Co at the Σ7 (111) twist grain boundary in fcc Cu, dopant on Cu site, 2.58 dopant atoms/nm²; PBEsol + Landauer transport (remark: the same calculation in r2SCAN missed its lab check on pure metals' clean boundaries; the solute hardly binds there; the solute's site lies off the boundary plane; the solute changed the boundary's structure; the functionals differ widely on the added resistance; what a magnetic solute adds depends strongly on the functional; may not be converged); AR_↑ 0.268 fΩ m²; specific resistance, ↓ spin channel only 1.22 fΩ m²
hcp Ru (112̄2)[11̄00] symmetrical tilt grain boundary containing Mn, dopant on Ru site, 4.23 dopant atoms/nm²; LDA + Landauer transport (remark: the same calculation in r2SCAN missed its lab check on pure metals' clean boundaries; the functionals differ widely on the added resistance; what a magnetic solute adds depends strongly on the functional; may not be converged); AR_↑ 0.868 fΩ m²; specific resistance, ↓ spin channel only 1.06 fΩ m²
FCC Cu (111)/B20 CoSi (001) heterostructure, stacking from bottom to top, 14:4 coincidence cell, strain ≤ 0.5%, close-packed rows rotated by 8° from one crystal to the next; LDA + Landauer transport (remark: the same calculation in r2SCAN missed its lab check on sharp joins of pure metals; an idealized interface; sensitive to the cell, as the crystal has few channels; its magnetic state is unsure); AR_↑ 44.0 fΩ m²; specific resistance, ↓ spin channel only 44.0 fΩ m²
Co substituting for Ru at the Σ3 (112)[1-10] symmetric tilt grain boundary in CsCl-type RuAl, 1.15 solute atoms per nm²; LDA + Landauer transport (remark: the same calculation in r2SCAN missed its lab check on pure metals' clean boundaries; the functionals differ widely on the added resistance; what a magnetic solute adds depends strongly on the functional; the functionals differ on the solute's moment; may not be converged); AR_↑ 1.38 fΩ m²; specific resistance, ↓ spin channel only 1.30 fΩ m²
Ti substituting for Al at the Σ5 (210)[001] symmetric tilt grain boundary in L12 Al3Sc, 2.68 solute atoms per nm²; r²SCAN + Landauer transport (remark: this method missed its lab check on pure metals' clean boundaries; what a magnetic solute adds depends strongly on the functional; the functionals differ on the solute's moment; may not be converged); AR_↑ 4.83 fΩ m²; specific resistance, ↓ spin channel only 4.42 fΩ m²
Σ13 (510)[001] symmetric tilt grain boundary in fluorite CoSi2; LDA + Landauer transport (remark: the same calculation in r2SCAN missed its lab check on pure metals' clean boundaries; its magnetic state is unsure); AR_↑ 2.89 fΩ m²; specific resistance, ↓ spin channel only 2.89 fΩ m²
fcc Cu(001) / Ru-terminated CsCl-type RuAl(001) junction, stacking from bottom to top, 13:10 coincidence cell, strain ≤ 1.7%, close-packed rows rotated by 15° from one crystal to the next; r²SCAN + Landauer transport (remark: this method missed its lab check on sharp joins of pure metals; an idealized interface; a layer is distorted or partly rebuilt; a lower structure may exist); AR_↑ 2.84 fΩ m²; specific resistance, ↓ spin channel only 3.02 fΩ m²
twin boundary in TaN (WC-type, twin plane (336̄1)); r²SCAN + Landauer transport (remark: this method missed its lab check on pure metals' clean boundaries; sensitive to the cell, as the crystal has few channels); AR_↑ 209 fΩ m²; specific resistance, ↓ spin channel only 694 fΩ m²
substitutional Co on Al sites at the Σ3 (111)[11̄0] STGB in CsCl-structured NiAl, number of solute atoms per unit GB area = 1.76 nm⁻²; PBEsol + Landauer transport (remark: the same calculation in r2SCAN missed its lab check on pure metals' clean boundaries; what a magnetic solute adds depends strongly on the functional; may not be converged); AR_↑ 1.77 fΩ m²; specific resistance, ↓ spin channel only 2.54 fΩ m²
body-centred cubic Mo(110) / O / body-centred cubic Mo(110) stack with O at 55.2 × 10¹⁴ cm⁻², written bottom/top, parallel close-packed rows; PBEsol + Landauer transport (remark: the same calculation in r2SCAN missed its lab check on sharp joins of pure metals; an idealized interface; a lower structure may exist); AR_↑ 17.0 fΩ m²; specific resistance, ↓ spin channel only 22.3 fΩ m²
fcc Rh(111)/O/fcc Rh(111) junction with 3.6 O atoms per nm², sequence from the lowest layer up, close-packed rows parallel, top and bottom leads aligned; PBEsol + Landauer transport (remark: the same calculation in r2SCAN missed its lab check on sharp joins of pure metals; an idealized interface; its magnetic state is unsure); AR_↑ 0.364 fΩ m²; specific resistance, ↓ spin channel only 0.364 fΩ m²
Σ3 (112)[1-10] symmetric tilt grain boundary (coherent twin) in bcc V; r²SCAN + Landauer transport (remark: this method missed its lab check; may be that of a magnetically ordered state, which other functionals don't give; may not be converged; its magnetic state is unsure); AR_↑ 3.91 fΩ m²; specific resistance, ↓ spin channel only 3.91 fΩ m²
CsCl-type NiAl(110) / about 10 Å of melt-quenched Ti3SiN4 / CsCl-type NiAl(110) junction, 3 small samples computed, value for the lowest in energy, bottom layer written first and top layer last, close-packed atomic rows parallel; PBEsol + Landauer transport (remark: the same calculation in r2SCAN missed its lab check on sharp joins of pure metals; a learned potential made the glass; its magnetic state is unsure); AR_↑ 9.93 fΩ m²; specific resistance, ↓ spin channel only 9.93 fΩ m²
Co substituting for Al at the (101)[010] symmetric tilt grain boundary in θ-CuAl2, 1.08 solute atoms per nm²; r²SCAN + Landauer transport (remark: this method missed its lab check on pure metals' clean boundaries; a lower structure of the clean boundary exists; what a magnetic solute adds depends strongly on the functional; the functionals differ on the solute's moment; may not be converged); AR_↑ 1.39 fΩ m²; specific resistance, ↓ spin channel only 1.54 fΩ m²
bcc W(110) / L10 TiAl(101) junction, bottom layer first, 12 lower to 6 upper surface cells, strain at most 2.4%, close-packed rows parallel; LDA + Landauer transport (remark: the same calculation in r2SCAN missed its lab check on sharp joins of pure metals; an idealized interface; its magnetic state is unsure); AR_↑ 3.15 fΩ m²; specific resistance, ↓ spin channel only 3.15 fΩ m²
Mo(110)/CoSi(001) contact (bcc Mo, B20 CoSi), stacking from bottom to top, 8:3 coincidence cell, strain ≤ 2.2%, close-packed rows rotated by 10° from one crystal to the next; r²SCAN + Landauer transport (remark: this method missed its lab check on sharp joins of pure metals; an idealized interface; sensitive to the cell, as the crystal has few channels); AR_↑ 50.8 fΩ m²; specific resistance, ↓ spin channel only 43.4 fΩ m²
hcp Ru(0001) / B20 CoSi(001) junction, stacking from bottom to top, 15:5 coincidence cell, strain ≤ 1.2%, close-packed rows rotated by 3° from one crystal to the next; r²SCAN + Landauer transport (remark: this method missed its lab check on sharp joins of pure metals; an idealized interface; sensitive to the cell, as the crystal has few channels); AR_↑ 41.3 fΩ m²; specific resistance, ↓ spin channel only 67.9 fΩ m²
Co at the Σ7 (321)[-111] symmetric tilt grain boundary in bcc W, substituting for W, 1.06 solute atoms per nm²; r²SCAN + Landauer transport (remark: this method missed its lab check on pure metals' clean boundaries; what a magnetic solute adds depends strongly on the functional; the functionals differ on the solute's moment; may not be converged); AR_↑ 2.61 fΩ m²; specific resistance, ↓ spin channel only 2.35 fΩ m²
Σ5 (201) twin boundary in B20 CoSi; r²SCAN + Landauer transport (remark: this method missed its lab check on pure metals' clean boundaries; sensitive to the cell, as the crystal has few channels; may not be converged); AR_↑ 305 fΩ m²; specific resistance, ↓ spin channel only 534 fΩ m²
(112̄5)[11̄00] symmetric tilt grain boundary of hcp Ti; PBEsol + Landauer transport (remark: the same calculation in r2SCAN missed its lab check; a lower structure may exist; may depend on the cell's size; its magnetic state is unsure); AR_↑ 7.04 fΩ m²; specific resistance, ↓ spin channel only 7.04 fΩ m²
MoSi₂(110)/Cl/MoSi₂(110) contact (C11b leads, 11.3 Cl atoms/nm²), written bottom/top, parallel close-packed rows; LDA + Landauer transport (remark: the same calculation in r2SCAN missed its lab check on sharp joins of pure metals; an idealized interface; sensitive to the cell, as the crystal has few channels); AR_↑ 176 fΩ m²; specific resistance, ↓ spin channel only 126 fΩ m²
the Σ19 (331)[1-10] symmetric tilt grain boundary in rock-salt TiN; LDA + Landauer transport (remark: the same calculation in r2SCAN missed its lab check on pure metals' clean boundaries; its magnetic state is unsure); AR_↑ 1.84 fΩ m²; specific resistance, ↓ spin channel only 1.84 fΩ m²
B20 CoSi(001) / 4 atomic planes of rock-salt TiN(001) / B20 CoSi(001) junction, bottom-up layer order, 1:2:1 surface meshes in the common cell, largest strain 2.4%, in-plane misorientation of close-packed rows 23° between layers 1 and 2 and 23° between layers 2 and 3; PBEsol + Landauer transport (remark: the same calculation in r2SCAN missed its lab check on sharp joins of pure metals; an idealized interface; sensitive to the cell, as the crystal has few channels; its magnetic state is unsure); AR_↑ 486 fΩ m²; specific resistance, ↓ spin channel only 483 fΩ m²
hcp Ru(0001) / 7.2 O atoms per nm² / CsCl-type RuAl(110) junction, bottom layer first, 15 lower to 8 upper surface cells, strain at most 2%, close-packed rows parallel; PBEsol + Landauer transport (remark: the same calculation in r2SCAN missed its lab check on sharp joins of pure metals; an idealized interface; its magnetic state is unsure; a lower structure may exist); AR_↑ 3.22 fΩ m²; specific resistance, ↓ spin channel only 3.22 fΩ m²
the MnP-type NiSi(010) / 4 atomic planes of hcp Ti(0001) / bcc W(110) junction, listed from the bottom up, matched at 3:12:13 surface cells, strained by up to 2.9%, each crystal's close-packed rows turned from the last one's by 13° then 0°; LDA + Landauer transport (remark: the same calculation in r2SCAN missed its lab check on sharp joins of pure metals; an idealized interface; its magnetic state is unsure); AR_↑ 8.28 fΩ m²; specific resistance, ↓ spin channel only 8.28 fΩ m²
interface between two C40 VSi₂(0001) slabs with 7 interfacial F atoms per nm², written bottom/top, parallel close-packed rows; LDA + Landauer transport (remark: the same calculation in r2SCAN missed its lab check on sharp joins of pure metals; an idealized interface; its magnetic state is unsure; a lower structure may exist); AR_↑ 8.85 fΩ m²; specific resistance, ↓ spin channel only 8.77 fΩ m²